First-principles data

According to r²SCAN, an O atom (bonded to 1 In and 3 Zn; 3.80 Å from the defect) at an O vacancy holding two H (charge +2; as one H on metal and a hydroxyl; the missing O was bonded to 3 In and 1 Zn; nearest metals Zn at 1.7 Å, In at 2.0 Å, In at 2.6 Å, In at 3.0 Å and In at 3.6 Å) in amorphous In-Zn mixed oxide with a molar In-to-Zn ratio of 1:3 (remark: not checked against measurements; a learned potential made the glass; without the cell's charged background, about 0.2 eV higher per unit of positive charge; with the core hole its sign may differ) has an initial-state O 1s core-level binding energy shift relative to the O average in the defect-free film of 0.32 eV and an initial-state chemical shift of the O 1s XPS binding energy from the same atom's defect-free value of -0.10 eV.
At the r²SCAN level, an O atom (bonded to 3 In and 1 Ga; 2.87 Å from the defect) at interstitial H (charge -1; as a hydroxyl; nearest metals In at 2.5 Å, In at 2.5 Å, In at 2.6 Å, In at 2.8 Å and Ga at 3.0 Å) in amorphous In-Ga oxide (In:Ga = 1:1) (remark: not checked against measurements; a learned potential made the glass; metals trap two of the electrons, and in HSE06 such forms are almost never as stable as charge +1; includes a lasting rearrangement of the glass; without the cell's charged background, about 0.2 eV higher per unit of positive charge; with the core hole its sign may differ) shows an initial-state O 1s core-level binding energy shift relative to the O average in the defect-free film of -0.07 eV and an initial-state chemical shift of the O 1s XPS binding energy from the same atom's defect-free value of 0.28 eV.